At the DFT-LDA level, C5 Nb2 Si3 (R3m) (at 6 gigapascals) shows a density of states within about 0.2 eV of the Fermi energy of 0.242 states/eV per atom.
At the HSE06@PBE level, ordered W0.25Mo0.75O3 (Pm) (+1.5% (001) biaxial strain) shows a calculated VBM–CBM gap of 3.19 eV.